Calculated properties

Formula  Symmetry  Case  Functional  Result
monoclinic Mg$_{4}$Zn$_{3}$O$_{7}$  Cm, No. 8  +1.5% uniaxial strain along [001]  GGA-PBEsol  strain energy 1.786 meV per atom; uniaxial stress σ (positive in tension) 4.272 GPa
BaHg2Si2Se7  Pc  +3% biaxial strain in the (001) plane  GGA-PBEsol  lattice strain Δd/d$_{0}$ of the (001) planes -2.557 %